First-principles data

1. Li2Tl(CO3)(PO4) (P21/m): DFT (r2SCAN) electron mass (along b) 0.59 m_e, electron mass (at 5° from the normal to the bc plane) 0.82 m_e, electron mass (at 5° from c) 1.2 m_e
2. monoclinic Mg₂Cd₂TeSe₃ (C2, monoclinic): r²SCAN+rVV10 electron mass (at 18° from the normal to the ab plane) 0.17 m_e, electron mass (along b) 0.18 m_e, electron mass (at 18° from a) 0.18 m_e
3. C18H16N2S4 (P21/c): r²SCAN+rVV10 electron mass (at 2° from a) 4.2 m_e, electron mass (along b) 7.0 m_e, electron mass (at 2° from the normal to the ab plane) 8.6 m_e
4. orthorhombic Na₃LiP₂O₇ (C222₁, orthorhombic): DFT (r2SCAN) electron mass (along c) 0.50 m_e, electron mass (along a) 0.51 m_e, electron mass (along b) 0.56 m_e
5. monoclinic Na₄CuAgAs₂ (C2/m, monoclinic): DFT (r2SCAN) electron mass (at 8° from c) 0.20 m_e, electron mass (at 8° from the normal to the bc plane) 0.51 m_e, electron mass (along b) 0.78 m_e
6. triclinic RbTiSe₂S (P-1, triclinic): r²SCAN+rVV10 electron mass (at 10° from a) 0.86 m_e, electron mass (at 11° from the normal to the ab plane) 2.2 m_e, electron mass (at 8° from the normal to the ac plane) 14 m_e
7. triclinic Ca₂Mn(BO₃)₂ (P-1, triclinic): r²SCAN+U electron mass (at 19° from the normal to the ab plane) 0.62 m_e, electron mass (at 25° from [110]) 0.91 m_e, electron mass (at 13° from b) 1.2 m_e
8. triclinic CoP₄O₁₂ (P-1, triclinic): r²SCAN+U electron mass (at 28° from [110]) 12 m_e
9. BaRu2Xe5F22 (Fmmm): DFT (r2SCAN) electron mass (along a) 35 m_e
10. rhombohedral Sr₁₄Sn₃P₁₂ (R3, rhombohedral): r²SCAN+rVV10 electron mass (in the ab plane) 2.8 m_e, electron mass (along c) 1.5 m_e
11. BaMg2(PO4)2 (P-3): DFT (r2SCAN) electron mass (in the ab plane) 0.54 m_e, electron mass (along c) 0.56 m_e
12. monoclinic C₁₆H₁₆CdO₁₀S (C2, monoclinic): r²SCAN+rVV10 electron mass (along b) 7.0 m_e, electron mass (at 15° from the normal to the ab plane) 16 m_e, electron mass (at 15° from a) 26 m_e
13. rhombohedral KAg₂Zn₂Cl₇ (R32, rhombohedral): r²SCAN+rVV10 electron mass (in the ab plane) 0.44 m_e, electron mass (along c) 0.67 m_e
14. monoclinic K₂PbZrS₄ (P2/m, monoclinic): r²SCAN+rVV10 electron mass (along b) 0.33 m_e, electron mass (at 2° from [101]) 1.3 m_e, electron mass (at 4° from [10−1]) 12 m_e
15. monoclinic C₁₆H₁₂N₂O₅Zn (P2₁, monoclinic): r²SCAN+rVV10 electron mass (at 4° from a) 19 m_e, electron mass (along b) 22 m_e
16. tetragonal Li₃PuO₄ (I4/mmm, tetragonal): DFT (r2SCAN) electron mass (in the ab plane) 4.8 m_e
17. monoclinic ZrS₂Cl₂ (C2/m, monoclinic): r²SCAN+rVV10 electron mass (along [101]) 1.1 m_e, electron mass (along b) 9.7 m_e, electron mass (along [10−1]) 16 m_e
18. Rb2KAlAs2 (Ibam): r²SCAN+rVV10 electron mass (along a) 0.17 m_e, electron mass (along b) 0.21 m_e, electron mass (along c) 0.21 m_e
19. monoclinic LaAsS₃ (P2₁/m, monoclinic): DFT (r2SCAN) electron mass (at 5° from a) 0.33 m_e, electron mass (along b) 0.47 m_e, electron mass (at 5° from the normal to the ab plane) 1.5 m_e
20. monoclinic LiGa(SO₄)₂ (C2/m, monoclinic): DFT (r2SCAN) electron mass (along b) 0.43 m_e, electron mass (at 17° from a) 1.1 m_e, electron mass (at 17° from the normal to the ab plane) 1.4 m_e
21. orthorhombic LiBaNpN₃ (Cmcm, orthorhombic): DFT (r2SCAN) electron mass (along c) 1.8 m_e, electron mass (along a) 3.1 m_e
22. tetragonal CuMg₃₀TiO₃₂ (P4/mmm, tetragonal): r²SCAN+U electron mass (along c) 7.8 m_e
23. rhombohedral Cs₂Mn(CO₃)₂ (R-3m, rhombohedral): r²SCAN+U electron mass (in the ab plane) 0.92 m_e, electron mass (along c) 4.5 m_e
24. Bi3AuO6 (P2/m): DFT (r2SCAN) electron mass (along b) 0.69 m_e, electron mass (at 8° from a) 1.2 m_e, electron mass (at 8° from the normal to the ab plane) 4.5 m_e
25. triclinic C₁₀H₅ClF₂N₂OS (P-1, triclinic): r²SCAN+rVV10 electron mass (at 30° from [111]) 2.7 m_e, electron mass (at 6° from [1−1−1]) 12 m_e, electron mass (at 23° from b) 48 m_e
26. Ba2LuO3Br (P4/nmm): DFT (r2SCAN) electron mass (in the ab plane) 0.53 m_e, electron mass (along c) 4.0 m_e
27. orthorhombic Ca₃ZnO₄ (Cmmm, orthorhombic): DFT (r2SCAN) electron mass (along c) 0.37 m_e, electron mass (along a) 0.38 m_e, electron mass (along b) 0.39 m_e
28. Tl3La2UTe6 (C2/m): r²SCAN+rVV10 electron mass (along a) 0.58 m_e, electron mass (along b) 0.65 m_e, electron mass (normal to the ab plane) 2.3 m_e
29. monoclinic C₆H₈Cl₄N₄Pd (P2₁/c, monoclinic): r²SCAN+rVV10 electron mass (at 22° from [101]) 0.69 m_e, electron mass (along b) 0.79 m_e
30. tetragonal thallium uranate (I4/mmm, tetragonal): DFT (r2SCAN) electron mass (in the ab plane) 12 m_e, electron mass (along c) 18 m_e
31. triclinic C₂₆H₂₀N₄O₁₈Tb₂ (P-1, triclinic): r²SCAN+rVV10 electron mass (at 2° from b) 5.6 m_e, electron mass (at 5° from the normal to the bc plane) 11 m_e, electron mass (at 13° from c) 12 m_e
32. SnSbS2Br (P21/m): r²SCAN+rVV10 electron mass (along b) 0.22 m_e, electron mass (at 4° from [10−1]) 0.31 m_e, electron mass (at 18° from [101]) 0.85 m_e